| crystal | system | theory | remark | bond length d(O-Mo) [angstrom] | distance from adsorbate O to the bonded surface Pt atom [angstrom] | z − z(top heavy atom of the adsorbate-free surface) [angstrom] |
|---|---|---|---|---|---|---|
| clean Pt(111) | O atom (bonded to Mo, and to Pt of the surface) of intact adsorbed MoO2Cl2, coverage 0.94 per nm² | r2SCAN+rVV10 | partly dissociated, with a bond stretched by over 18% | 1.77 | 2.09 | 2.1 |